Simulation summary

Within PET-MAD-S 1.6 (machine-learned potential), BaCdBiF (P4/nmm) (+2% uniaxial strain along [001]) is found to have a lowest zone-center optical phonon frequency (negative if imaginary) of 43.75 cm-1.

Cu5Al3 (P-6m2) was studied in GGA-PBE, where its length of lattice vector a equals 4.102 Å, its c lattice constant equals 7.556 Å, its ρ equals 6.013 g/cc and its mean nearest-neighbour distance equals 2.424 Å.

PtNi3SiGe3 (Pm) ((001)-plane biaxial strain: +1.6%) was studied in GGA-PBEsol, where its maximum distance from Ni to its first-shell neighbors equals 2.898 Å and its lattice strain perpendicular to the (001) planes equals -1.700 %.

Sc3GaH12 (R-3m) was studied in r2SCAN meta-GGA, where its ΔEf equals -0.11 eV/atom.